Task: estimate the PET-OMat-S (machine-learned potential) result for tetragonal Zr₄CuLiSb₆ (I4̄2m) (uniaxially strained by -3% along [110], zero transverse strain).
Answer: E(ε) − E(0) 7.155 meV/atom and σ_uniaxial (tensile > 0) -3.425 GPa

Q: What does PET-OMat-S (machine-learned potential) give for monoclinic Pt₂GeSi (P2₁/m) ((010) plane strained biaxially by +1.5%)?
A: The E(ε) − E(0) is 3.107 meV/atom and the ⟨σ_∥⟩ (tension positive) is 1.922 GPa.

Task: estimate the PET-OMat-S (machine-learned potential) result for anti-Ruddlesden-Popper Ca₄Sb₂O ((001) plane strained biaxially by -3%).
Answer: E(ε) − E(0) 16.54 meV/atom and ⟨σ_∥⟩ (tension positive) -3.642 GPa

Q: What does LDA give for hexagonal BN (uniaxially strained by +1.6% along [112̄0])?
A: The E(ε) − E(0) is 5.763 meV/atom and the σ_uniaxial (tensile > 0) is 13.41 GPa.